Simulation summary

ZrPtGe (F-43m), interstitial H by r2SCAN+rVV10, against HSE06's band edges => donor level below the CBM 0.67 eV, E$_{A}$ − E$_{V}$ 0.92 eV, min(E$_{T}$ − E$_{V}$, E$_{C}$ − E$_{T}$) for the deepest defect level 0.67 eV
strontium pyrotantalate (Cmcm) by r2SCAN => volumetric mass density 6.99 g/cm^3, ΔE vs. competing phases -11 meV per atom, energy of cohesion 6.91 eV per atom
Ga-doped (10^19.9 cm⁻³) GeSi with x_Si = 39% and a growth temperature of 900 °C by VASP (PBEsol with hybrid band edges) => base-10 logarithm of the hole concentration per cm³ 19.90, log10 of the solid solubility limit in atoms/cm³ 20.36, μ − μ$_{sat}$ -0.253 eV
AlLaSi (P$\bar{6}$m2) by r2SCAN => volumetric mass density 4.65 g/cm^3, ΔE vs. competing phases 12 meV per atom, energy of cohesion 4.80 eV per atom, total density of states (TDOS) at E$_{F}$ 0.23 per eV per atom